{"compound": "Ag2ZnSiS4", "space_group": "Pc", "system": "+3% uniaxial strain along [010], other dimensions held", "method": "PBEsol", "hole conductivity effective mass (directional harmonic mean) [m_0]": 0.806, "strain energy per atom [meV atom⁻¹]": 5.099, "applied uniaxial stress (σ > 0 for tension) [GPa]": 2.810}
{"compound": "Pb6 S5 Se1", "space_group": "C2/m, #12", "method": "PBEsol", "remark": "doubtful", "hole conductivity effective mass (directional harmonic mean) [m_0]": 0.118}
{"compound": "monoclinic CdSiO₃", "system": "+1% axial strain in the [010] direction", "method": "HSE06", "remark": "doubtful", "hole conductivity effective mass (directional harmonic mean) [m_0]": 3.427}
{"compound": "Pb3 S1 Se1 Te1", "space_group": "C2/m, #12", "system": "(100) biaxial strain, ε = +2.4%", "method": "AM05", "remark": "doubtful: the gap is so narrow that the bands may be inverted", "hole conductivity effective mass (directional harmonic mean) [m_0]": 0.146}